Simulation summary

Compound & Space group & Case & Theory & Remark & a$_{iso}$(⁷³Ge) [MHz] & b(⁷³Ge) (hyperfine tensor with A∥ = a + 2b) [MHz] \\
\hline
diamond-cubic Ge & Fd$\bar{3}$m, cubic & indium-vacancy complex, at the measured lattice, charge -2, spin 1/2, about C2h symmetry, nucleus: Ge with 4 Ge at 2.44 to 2.46 Å, 2.46 Å from the atom with the most spin, mean of 4 alike & DD-PBE0 on HSE06 geometries & probably depends on the cell's size; sensitive to the k-mesh; rough, as it's sensitive to the k-mesh; the isotropic part lacks core polarization & -1.99 & -1.33 \\